Simulation summary

amorphous ternary oxide containing indium and zinc in a mole ratio of 1 to 1, O atom (bonded to 4 Zn; 3.97 Å from the defect) at an O vacancy with one H 2.3 Å away (charge -1; as H on metal; the missing O was bonded to 1 In and 3 Zn; the metals nearest to the vacant site are In at 1.5 Å, Zn at 1.7 Å, Zn at 1.9 Å, Zn at 2.4 Å and Zn at 3.4 Å) by HSE06 on r²SCAN geometries (remark: such values missed their lab check; a learned potential made the glass; it may ionize in a larger cell; metals trap two of the electrons, and in HSE06 such forms are almost never as stable as charge +1) => ¹⁷O C_Q 2.15 MHz
SiC (carborundum) [P63mc, No. 186], Sc_Si at a 90° Si-core Shockley partial on the (0001) basal plane, 4H polytype, Burgers vector 1/3⟨1-100⟩, line along ⟨11-20⟩, glide plane (0001), core structure: glide set, with the double-period reconstruction, one defect per 12.3 Å of line by HSE06 on r²SCAN geometries (remark: not checked against measurements) => stable q (core site, E_F − E_V = E_g/2) -1 e, ground-state charge of the defect in bulk material away from the dislocation, E_F at the middle of the band gap -1 e, ε(+1/0) − E_VBM,bulk at the core 1.46 eV, ε(0/-1) − E_VBM,bulk at the core 1.48 eV, (0/-1) transition level above the bulk valence band maximum for the defect in bulk material 0.38 eV
alpha-quartz silicon(IV) oxide, Al on the Si site paired with B on the Si site (Al_Si–B_Si), ground-state structure at each charge state q by r2SCAN (remark: the supercell may bias an open shell's anisotropy; not checked against measurements) => sensitivity of the defect formation energy to biaxial tensile strain in the (001) plane, charge state -1, electron chemical potential at the VBM -4 meV/%, dE_f/dε for uniaxial stress ∥ [100] (ε > 0 in tension, q = -1, E_F = E_VBM, min. over orientations) -33 meV/%, max. dE_f/dε over orientations (uniaxial stress ∥ [100], tensile ε > 0, q = -1, E_F = E_VBM) 29 meV/%
As DB (backed by 2 Ga) near the Al2O3/GaAs(001) interface (As-terminated GaAs), 0.7 Å into the GaAs from interface 1, the upper As-terminated (001) face of GaAs against Al2O3, total charge 0, reaction: among the atoms of As• + NH3, a step that breaks As-As, Al-N and N-H and forms As-N, As-H and Al-N by r²SCAN + transition-state theory with a kT/h prefactor (remark: one path at one site in one model; a more direct path may be much lower; not checked against measurements) => log10 of the forward rate constant (s⁻¹) from the ZPE-corrected barrier at 125 °C -17.0, log10 of the forward rate constant (s⁻¹) from the ZPE-corrected barrier at 400 °C -4.6, log10(k_reverse [s⁻¹]) at 125 °C, incl. ZPE -9.4, log10(k_reverse [s⁻¹]) at 400 °C, incl. ZPE -0.1
near-interface Ga vacancy in a pseudomorphic Al0.25Ga0.75N/GaN(0001) heterostructure, interface 1: Ga-polar GaN(0001) against Al0.25Ga0.75N, site 6.2 Å into GaN with 4 N neighbours by HSE06 (remark: one site in one model; the defect moves or rebonds away from this site; this method missed its lab check) => E(+4/+3) − E_V, with E_V of GaN 0.09 eV, E_CBM(GaN) − ε(+4/+3) 3.12 eV, E(+4/+3) − E_V, with E_V of Al0.25Ga0.75N 0.36 eV, E_CBM(Al0.25Ga0.75N) − ε(+4/+3) 3.35 eV, E(+3/0) − E_V, with E_V of GaN 0.86 eV, E_CBM(GaN) − ε(+3/0) 2.35 eV
N on O's site near the interface of amorphous SiO2 on amorphous InGaZnO4, 1.3 Å into the amorphous SiO2 from interface 1, at a site bonded to 2 Si + 1 Zn by HSE06 (remark: one site in one model) => total spin magnetization in charge state +1 0.00 μB, shortest bond length of the N atom, to O, charge state +1 1.550 Å, IAO charge of the N atom, charge state +1 -0.75 e
clean (111) surface of silicon in its 2×2 adatom reconstruction, reaction GeH3SiH3(g) → GeH2SiH3* + H* (dissociative adsorption; GeH2SiH3 goes to the Si adatom and H to the Si rest atom) at an adatom and the nearest rest atom (bare Si and bare Si), in-plane supercell area 1.54 nm² by transition-state theory on HSE06-D3(BJ)//r²SCAN+rVV10 (remark: r2SCAN+rVV10 missed its lab check on barriers) => log10 k (s⁻¹) for barrier crossing from the adsorbed state, 800 °C 10.8, log10 k (s⁻¹) for barrier crossing from the adsorbed state, 1000 °C 11.0
Ru(0001) surface with a 1/4 ML p(2×2) oxygen adlayer in hcp hollow sites, surface O atom (bonded to 3 Ru, and to Al of the adsorbate; 0.1 Å above the adsorbate-free surface's top heavy atom) beside intact adsorbed AlMeCl2, adsorbate coverage of 0.99 per nm² by r²SCAN ΔSCF on r²SCAN+rVV10 geometries (remark: its lab check passed, but had no case like this) => O 1s binding energy (referenced to the Fermi level, calibrated to one measured line) 530.79 eV
gaseous Rh(MeCp)(C2H4)2, name: bis(ethylene)(methylcyclopentadienyl)rhodium by binary-encounter-Bethe (BEB) theory on G0W0 levels//ωB97X-D3(BJ) (remark: not checked against measurements) => 8 eV total electron ionisation (EI) cross-section 0.185 Å², 10 eV total electron ionisation (EI) cross-section 1.52 Å², 12 eV total electron ionisation (EI) cross-section 3.55 Å², 15 eV total electron ionisation (EI) cross-section 7.50 Å², 20 eV total electron ionisation (EI) cross-section 14.9 Å², 30 eV total electron ionisation (EI) cross-section 25.4 Å²
Cu2O [Pn-3m], Zn on Cu's site next to Zn on Cu's site, charge 0, atom: O with 3 Cu at 1.82 to 1.89 Å and 1 Zn at 1.96 Å, 2.0 Å from the defect by HSE06 ΔSCF on r²SCAN geometries (remark: such values missed their lab check) => ΔBE(O 1s) vs. defect-free bulk -0.50 eV
CH2CCHCCH* → CH2CCHCC* + H* on the Sc/Si-terminated ScSi(010) surface (lattice constants c < a < b) by rev-vdW-DF2 => C-H bond length in the transition state (breaking bond) 1.78 Å, magnitude of the TS imaginary frequency with the slab atoms held fixed 831 1/cm, net Bader charge on the adsorbate in the activated complex -2.51 e, E_ZPE(TS) − E_ZPE(IS) -0.19 eV
amorphous ternary oxide containing indium and zinc in a mole ratio of 1 to 5, O atom (bonded to 1 In and 3 Zn; 2.94 Å from the defect) at an O vacancy with one H 2.3 Å away (charge -1; as H on metal; the missing O was bonded to 1 In and 4 Zn; the metals nearest to the vacant site are Zn at 1.5 Å, Zn at 1.7 Å, Zn at 2.0 Å, Zn at 2.4 Å and In at 2.4 Å) by r2SCAN (remark: such values missed their lab check; a learned potential made the glass; it may ionize in a larger cell; metals trap two of the electrons, and in HSE06 such forms are almost never as stable as charge +1) => ¹⁷O C_Q -2.90 MHz, quadrupolar asymmetry 0.20
amorphous InGaZnO4, reaction Zn-O + H2S → Zn-SH + H-O of one molecule with one Zn-O bond, at one 1.92 Å bond picked as typical, with the attacked Zn bonded to 4 O, and the leaving O to 1 Ga, 1 Zn and 1 In at angles of 110° and 113° to the bond by rev-vdW-DF2 on r²SCAN+rVV10 geometries (remark: barely checked against measurements; a learned potential made the glass; other bonds change too; probably about 0.2 eV too low, to judge by coupled cluster on molecules; the search is unsure in glasses with a metal) => ΔE‡ (relative to the separated gas molecule and glass) 4.26 eV, activation energy relative to the molecule's lowest-energy state next to the bond 0.35 eV
non-crystalline In–Ga–Zn oxide with [In]:[Ga]:[Zn] = 1:3:6, O atom (bonded to 1 In and 3 Zn; 3.50 Å from the defect) at an O vacancy (charge +2; the missing O was bonded to 1 Ga and 3 Zn; nearest metals Zn at 2.0 Å, Zn at 2.1 Å, Zn at 2.1 Å, Ga at 2.5 Å and Zn at 3.2 Å) by LAK on r²SCAN geometries (remark: such values missed their lab check; a learned potential made the glass) => ¹⁷O C_Q 1.48 MHz
gas-phase ion-pair formation e⁻ + Nb(SiMe3)F4 → NbF4⁻ + SiMe3⁺ + e⁻ by PBE0-D3(BJ)//ωB97X-D3(BJ) (remark: not checked against measurements) => thermodynamic energy threshold E_thr at 0 K 6.82 eV
clean Ag(111), ordered monolayer of the alcohol C8H18O (R-OH → RO* + ½ H2, R = octyl) by BEEF-vdW on rev-vdW-DF2 geometries (remark: this kind of calculation missed its lab check) => packing density with the lowest energy per molecule among 3.97, 4.63 and 5.56 4.63 molecules/nm²